Simulation summary

* MgRhSb (F-43m), Ca substituting for Mg, 1 in 8: DFT-PBEsol DOS within ~0.4 eV of E$_{F}$ 0.598 states/eV per atom
* LaCuO$_{3}$ (R$\bar{3}$c, no. 167), Ga$_{\mathrm{Cu}}$, 1 of 8 replaced: DFT (LDA) DOS within ~0.4 eV of E$_{F}$ 0.271 states/eV per atom
* SnPtS$_{2}$Te$_{2}$ (Imm2, no. 44), Bi$_{\mathrm{Te}}$ (next to 2 Pt and 1 Sn), 1 of 8 replaced: hybrid DFT (HSE06) DOS within ~0.4 eV of E$_{F}$ 0.162 states/eV per atom
* SrRu$_{2}$GeP (I4mm, no. 107), O$_{\mathrm{i}}^{0}$, 25-site supercell: TM DOS within ~0.4 eV of E$_{F}$ 0.383 states/eV per atom
* Y$_{4}$GaTeSe$_{2}$ (P2/m, no. 10), V$_{\mathrm{Te}}^{0}$, 32-site supercell: DFT (LDA) DOS within ~0.4 eV of E$_{F}$ 0.437 states/eV per atom
* LaAu$_{2}$Ge$_{2}$ (P4/nmm, no. 129): SG4 DOS within ~0.4 eV of E$_{F}$ 0.353 states/eV per atom
* Sr$_{2}$MgPd$_{3}$Ge$_{4}$ (P$\bar{4}$m2, no. 115), Mg$_{\mathrm{Pd}}^{0}$ (5-fold site), 30-site supercell: optB88-vdW DOS within ~0.4 eV of E$_{F}$ 0.462 states/eV per atom
* Mo2GeSi3 (P4mm), Al substituting for Ge, 1 in 4: DFT (r2SCAN) DOS within ~0.4 eV of E$_{F}$ 0.211 states/eV per atom
* Ta$_{6}$NbMo (Cmmm, no. 65): DFT-PBEsol DOS within ~0.4 eV of E$_{F}$ 1.224 states/eV per atom
* Sc$_{3}$MnAl$_{3}$Si$_{2}$ (P31m, no. 157): DFT-PBEsol (remark: not the ground state) DOS within ~0.4 eV of E$_{F}$ 0.528 states/eV per atom, spin polarization P close to the Fermi level -45.55 %, largest atomic spin magnetic moment 1.631 μ_B
* ScZrSi (P-62m), neutral Zr vacancy, 27-atom cell: OFR2 DOS within ~0.4 eV of E$_{F}$ 0.956 states/eV per atom
* Mg2Hf2Ti (I4/mmm): DFT (LDA) DOS within ~0.4 eV of E$_{F}$ 0.771 states/eV per atom
* HfTiMoSi$_{6}$ (P2, no. 3), Ta$_{\mathrm{Ti}}$, 1 of 4 replaced: hybrid DFT (HSE06) DOS within ~0.4 eV of E$_{F}$ 0.218 states/eV per atom
* BaPdCuGa2 (Cmme): DFT (r2SCAN) DOS within ~0.4 eV of E$_{F}$ 0.491 states/eV per atom
* IrCoCuSi (F$\bar{4}$3m, no. 216), V$_{\mathrm{Ir}}^{0}$, 32-site supercell: DFT (r2SCAN) DOS within ~0.4 eV of E$_{F}$ 0.597 states/eV per atom
* Mo$_{12}$PtSi$_{3}$ (Pmmm, no. 47), C$_{\mathrm{i}}^{0}$, 32-site supercell: MGGAC DOS within ~0.4 eV of E$_{F}$ 0.487 states/eV per atom